DFT results

crystal; case; method; remark; Gibbs energy barrier at 80 °C (largest rise from the reactants or any minimum reached first) [kJ/mol]; log10 of the Eyring rate per bond in s⁻¹ (80 °C, in pure water); Gibbs energy barrier at 160 °C (largest rise from the reactants or any minimum reached first) [kJ/mol]; log10 of the Eyring rate per bond in s⁻¹ (160 °C, in pure water)
neutral aqueous hydrolysis of SnF₃–OSn(OH)₃ (a cluster mimicking SnO₂) at the Sn–O bond; 3 further explicit waters, in pure water, hydrolysis; ωB97M-V/SMD//B3LYP-D4; "this method missed its lab check; the change with temperature is unreliable; the metal has fewer neighbors than in many solids, so may react far more easily than its film; the metal may hold too few waters; ωB97M-V's barriers on metals are below measured ones; forms with a further bridge, which can be much lower, were left out"; 65.3; 3.2; 66.1; 5.0